DFT results

Compound	Symmetry	Case	Functional	Remark	Result
LiAg3Ru2O6	C2/m	(010) face, 4.4 Å thick layer	PBEsol+DMFT	-	maximum long-time d-shell magnetic moment in the paramagnetic phase 0.497 μ_B; instantaneous d-shell moment (maximum over sites) 1.536 μ_B
Cs2LaLuS4	P-3m1	Sr substituting for La, 1 in 4	DD-r²SCANH	doubtful	net magnetic moment of the simulation cell (spin only) 0.500 μ_B; maximum local spin moment 0.033 μ_B